First-principles data

amorphous InGaZnO_x (In/Ga/Zn molar ratio 1/3/6), H atom (neighbours Zn at 1.58 Å (which has 3 O), Zn at 1.68 Å (4 O); nearest O at 2.51 and 2.51 Å) at an O vacancy holding two H (charge 0; as two H on metals; the missing O was bonded to 1 Ga and 3 Zn; nearest metals Ga at 1.9 Å, Zn at 2.0 Å, Zn at 2.0 Å, Zn at 2.3 Å and Ga at 3.4 Å); DFT-r2SCAN (remark: such values missed their lab check, which had only other elements; a learned potential made the glass); quadrupole coupling C_Q of ²H: 0.069 MHz; field-gradient asymmetry η: 0.47
low-density amorphous InGaZnO4 (5.53 g/cm³), O atom (bonded to 1 In, 2 Ga and 1 Zn at 1.83 to 2.24 Å), defect-free quenched configuration #2; DFT-r2SCAN (remark: such values missed their lab check; a learned potential made the glass); quadrupole coupling C_Q of ¹⁷O: -3.13 MHz; field-gradient asymmetry η: 0.78